First-principles data

Within HSE06, a Si atom (bonded to 4 Si at 2.33 to 2.35 Å; 3.1 Å from the defect's centre; 6.5 Å into the Si from the interface) at interstitial H (charge +1; 7.3 Å into the Si from the interface) in a stack of structural model 2 of SiO₂ on (001)-oriented Si (remark: one small model of the interface) is found to have a q_Si (IAO, ground state) of -0.01 e.